Computed values

InSb (F-43m) with Y on 3.12% of the In sites (4.5×10²⁰ cm⁻³), periodic array of neutral dopants, at the undoped r2SCAN+rVV10 lattice, no spin-orbit coupling | LAK on r2SCAN geometries (remark: not checked against measurements) | mean energy of the Y d level in the conduction band relative to the VBM: 1.68 eV | minimum energy E_min of the Y d-derived band in the CB (vs. VBM): 1.51 eV | upper limit of the conduction-band Y d level above the valence band maximum (VBM): 1.85 eV | occupied fraction of the conduction-band yttrium d level: 0.0 % | Y site-projected character of the CB-resonant Y d state: 35 %